Computed values

C10H15ClN4O2S (P-1) was studied in r²SCAN+rVV10, where its energy spacing of the two uppermost valence bands equals 0.00 eV. RuOF (P21/c) was studied in r²SCAN, where its mean net atomic charge of Ru from Bader analysis equals 1.58 e, its mean net atomic charge of O from Bader analysis equals -0.90 e and its mean net atomic charge of F from Bader analysis equals -0.69 e.